## Re<sub>4</sub>SiV<sub>3</sub> [R-3m]
isotropic Eliashberg theory in PBEsol results
superconducting transition temperature from isotropic Eliashberg theory: 1.4 K

## Cs2Te3 [Cmc21]
r2SCAN with spin-orbit coupling results
single-axis share of the spin texture at the conduction band minimum in r²SCAN: 95 %
spin splitting at the bottom of the conduction band with the r2SCAN meta-GGA: 1 meV
r2SCAN spin splitting at the valence band maximum: 37 meV
Rashba parameter at the conduction band minimum (r2SCAN): 0.11 eV Å
valley splitting at the valence band maximum (r2SCAN): 37 meV